According to r2SCAN, an O atom (bonded to 2 In and 3 Zn; 2.96 Å from the defect) at interstitial H (charge -1; as H on metal; nearest metals In at 1.8 Å, Zn at 2.7 Å, In at 2.8 Å, Zn at 2.9 Å and Zn at 2.9 Å) in amorphous indium zinc oxide with an atomic In:Zn ratio of 1:5 (remark: such values missed their lab check; a learned potential made the glass; usually not the lowest form at this charge; includes a lasting rearrangement of the glass) has a ¹⁷O quadrupole coupling C_Q (eQV_zz/h) of 1.93 MHz and an asymmetry parameter η of the electric field gradient tensor of 0.27.
According to HSE06 on r2SCAN geometries, an O atom (bonded to 2 In and 2 Zn; 3.37 Å from the defect) at an O vacancy (charge +2; the missing O was bonded to 1 In and 2 Zn; nearest metals Zn at 2.0 Å, In at 2.1 Å, Zn at 2.4 Å, Zn at 3.4 Å and Zn at 3.4 Å) in amorphous In-Zn oxide (In:Zn = 1:1) (remark: such values missed their lab check; a learned potential made the glass; includes a lasting rearrangement of the glass) has a ¹⁷O quadrupole coupling C_Q (eQV_zz/h) of -2.47 MHz.
At the LAK on r2SCAN geometries level, an O atom (bonded to 4 In; 2.83 Å from the defect) at an O vacancy with one H 2.6 Å away (charge -1; as H on metal; the missing O was bonded to 2 In and 1 Ga; the metals nearest to the vacant site are Ga at 1.6 Å, In at 1.9 Å, In at 2.0 Å, Ga at 3.6 Å and In at 3.7 Å) in amorphous indium gallium oxide with an atomic In:Ga ratio of 1:1 (remark: such values missed their lab check; a learned potential made the glass; metals trap two of the electrons, and in HSE06 such forms are almost never as stable as charge +1) shows a ¹⁷O quadrupole coupling C_Q (eQV_zz/h) of 2.58 MHz.
At the r2SCAN level, an O atom (bonded to 4 Zn; 3.78 Å from the defect) at an O vacancy holding two H (charge +2; as one H on metal and a hydroxyl; the missing O was bonded to 2 In and 2 Zn; nearest metals In at 2.1 Å, In at 2.2 Å, Zn at 2.6 Å, Zn at 3.1 Å and Zn at 3.2 Å) in amorphous phase of In-Ga-Zn-O with 2:1:3 cation stoichiometry (remark: such values missed their lab check; a learned potential made the glass; the sign means little, as η is near 1) shows a ¹⁷O quadrupole coupling C_Q (eQV_zz/h) of 1.31 MHz and an asymmetry parameter η of the electric field gradient tensor of 0.94.
According to HSE06 on r2SCAN geometries, an O atom (bonded to 1 In and 3 Zn; to 2 In and 3 Zn without the defect; 3.71 Å from the defect) at interstitial H (charge -1; as H on metal; nearest metals In at 1.8 Å, Zn at 2.2 Å, Zn at 2.5 Å, In at 2.7 Å and In at 3.0 Å) in amorphous indium zinc oxide with an atomic In:Zn ratio of 2:1 (remark: such values missed their lab check; a learned potential made the glass; usually not the lowest form at this charge; includes a lasting rearrangement of the glass) has a ¹⁷O quadrupole coupling C_Q (eQV_zz/h) of 1.73 MHz.
According to r2SCAN, an O atom (bonded to 1 In and 2 Ga; 3.48 Å from the defect) at an O vacancy (charge +2; the missing O was bonded to 2 In and 1 Ga; nearest metals In at 1.6 Å, Ga at 2.6 Å, In at 2.6 Å, Ga at 3.1 Å and Ga at 3.6 Å) in amorphous indium gallium oxide with an atomic In:Ga ratio of 1:2 (remark: such values missed their lab check; a learned potential made the glass; includes a lasting rearrangement of the glass) has a ¹⁷O quadrupole coupling C_Q (eQV_zz/h) of 5.30 MHz and an asymmetry parameter η of the electric field gradient tensor of 0.23.
At the HSE06 on r2SCAN geometries level, an O atom (bonded to 4 Zn; 3.38 Å from the defect) at an O vacancy (charge 0; the missing O was bonded to 1 Ga and 2 Zn; nearest metals Ga at 1.5 Å, Zn at 1.5 Å, Zn at 1.8 Å, Ga at 3.1 Å and Zn at 3.2 Å) in amorphous gallium zinc oxide with an atomic Ga:Zn ratio of 1:5 (remark: such values missed their lab check; a learned potential made the glass) shows a ¹⁷O quadrupole coupling C_Q (eQV_zz/h) of -2.78 MHz.
According to HSE06 on r2SCAN geometries, an O atom (bonded to 3 Ga; 3.78 Å from the defect) at interstitial H (charge +1; as a hydroxyl; nearest metals Ga at 2.4 Å, Ga at 2.5 Å, Ga at 2.6 Å, Ga at 3.0 Å and Ga at 3.4 Å) in amorphous In-Ga oxide (In:Ga = 1:5) (remark: such values missed their lab check; a learned potential made the glass) has a ¹⁷O quadrupole coupling C_Q (eQV_zz/h) of 4.98 MHz.
At the HSE06 on r2SCAN geometries level, an O atom (bonded to 2 In and 2 Zn at 1.97 to 2.35 Å) in amorphous phase of In-Ga-Zn-O with 1:3:6 cation stoichiometry (non-defective cell, melt-quench realization 5) (remark: such values missed their lab check; a learned potential made the glass) shows a ¹⁷O quadrupole coupling C_Q (eQV_zz/h) of 3.92 MHz.
At the r2SCAN level, an O atom (neighbours Ga at 1.85 Å (which has 4 O), Ga at 1.85 Å (5 O), Ga at 2.06 Å (4 O); 2.12 Å from the defect) at an O vacancy holding two H (charge 0; as two H on metals; the missing O was bonded to 3 Ga; nearest metals Ga at 1.6 Å, Ga at 2.0 Å, Ga at 2.1 Å, Ga at 3.0 Å and Ga at 3.6 Å) in Ga2O3 in the amorphous state (remark: such values missed their lab check; a learned potential made the glass) shows a ¹⁷O quadrupole coupling C_Q (eQV_zz/h) of 4.47 MHz and an asymmetry parameter η of the electric field gradient tensor of 0.41.
According to HSE06 on r2SCAN geometries, an O atom (bonded to 3 In and 1 Ga; 3.99 Å from the defect) at interstitial H (charge +1; as a hydroxyl; nearest metals Ga at 2.2 Å, In at 2.6 Å, In at 2.6 Å, In at 2.7 Å and In at 2.7 Å) in amorphous indium gallium oxide with an atomic In:Ga ratio of 3:1 (remark: such values missed their lab check; a learned potential made the glass) has a ¹⁷O quadrupole coupling C_Q (eQV_zz/h) of 2.69 MHz.
At the r2SCAN level, an O atom (bonded to 1 Ga and 3 Zn at 1.88 to 2.03 Å) in amorphous Ga-Zn oxide (Ga:Zn = 2:1) (defect-free, quenched sample 4) (remark: such values missed their lab check; a learned potential made the glass) shows a ¹⁷O quadrupole coupling C_Q (eQV_zz/h) of 3.35 MHz and an asymmetry parameter η of the electric field gradient tensor of 0.58.